Q: What does DFT (r2SCAN) give for the lithium magnesium gold selenide LiMgAuSe₂ (Pccm)?
A: The hole mass (harmonic mean over directions) is 0.676 m_e.

Task: estimate the DFT (r2SCAN) result for CsNCO (R3m) (remark: doubtful).
Answer: hole mass (harmonic mean over directions) 3.052 m_e

Q: What does TASK give for the tin platinum oxide SnPtO₄ (Cmmm) (remark: doubtful)?
A: The hole mass (harmonic mean over directions) is 1.544 m_e.

Task: estimate the DFT-PBEsol result for SrB2ZrS3O3 (P1) (remark: doubtful).
Answer: hole mass (harmonic mean over directions) 3.307 m_e

Q: What does TPSS give for Ca₂Al₄SeS₇ (Pm)?
A: The hole mass (harmonic mean over directions) is 0.759 m_e.

Q: What does DFT (r2SCAN) give for MgZn3CdTe5 (P1)?
A: The hole mass (harmonic mean over directions) is 0.269 m_e, the shear modulus (Hill average) is 19.55 GPa, the Young's modulus (Hill average) is 51.21 GPa, the highest zone-centre vibration of the computed cell is 253.5 cm⁻¹, the energy of mixing from MgZn4Te5 and MgCd4Te5 in the I-4 structure is 2.608 meV/atom and the Poisson's ratio (Hill average) is 0.310.

Task: estimate the DFT-PBEsol result for the calcium lanthanum zirconium oxide CaLa₂ZrO₆ (R3).
Answer: hole mass (harmonic mean over directions) 2.242 m_e, shear modulus (Hill average) 55.32 GPa, Young's modulus (Hill average) 142.6 GPa, elastic constant C11 236.0 GPa and elastic constant C12 118.2 GPa

Q: What does TASK give for HgAlSbTe (R3m)?
A: The hole mass (harmonic mean over directions) is 0.168 m_e.

Q: What does LAK give for the magnesium zinc cadmium selenide MgZnCd₂Se₄ (Cm)?
A: The hole mass (harmonic mean over directions) is 0.405 m_e.

Q: What does DFT (r2SCAN) give for the copper mercury gallium sulfide CuHg₂GaS₄ (I4̄2m) (remark: doubtful: the gap is so narrow that the bands may be inverted)?
A: The hole mass (harmonic mean over directions) is 0.150 m_e.

Task: estimate the hybrid DFT (HSE06) result for KAgAlGaS₄ (I4̄).
Answer: hole mass (harmonic mean over directions) 1.972 m_e, shear modulus (Hill average) 7.60 GPa, Young's modulus (Hill average) 21.72 GPa, highest zone-centre vibration of the computed cell 442.8 cm⁻¹, energy of mixing from KAgGa2S4 and KAgAl2S4 in the I-42m structure 0.594 meV/atom and Poisson's ratio (Hill average) 0.429

Task: estimate the r2SCAN+D3(BJ) result for the zirconium tin bromide ZrSnBr₈ (P2) (remark: doubtful).
Answer: hole mass (harmonic mean over directions) 1.484 m_e

Q: What does DFT-PBEsol give for ordered Mg₀.₅Zn₀.₅Se (R3m)?
A: The hole mass (harmonic mean over directions) is 0.309 m_e, the shear modulus (Hill average) is 20.05 GPa, the Young's modulus (Hill average) is 53.66 GPa, the elastic constant C11 is 87.65 GPa and the elastic constant C12 is 40.70 GPa.

Q: What does DFT-PBEsol give for CsCuC2 (P4/mmm) (remark: doubtful)?
A: The hole mass (harmonic mean over directions) is 0.763 m_e.

Q: What does TM give for the calcium magnesium telluride Ca₃MgTe₄ (Pm3̄m)?
A: The hole mass (harmonic mean over directions) is 0.280 m_e and the energy of mixing from CaTe and MgTe in the Fm-3m structure is 38.80 meV/atom.

Q: What does r2SCAN+D3(BJ)-ATM give for RbAlBr5Cl (P1) (remark: doubtful)?
A: The hole mass (harmonic mean over directions) is 6.029 m_e.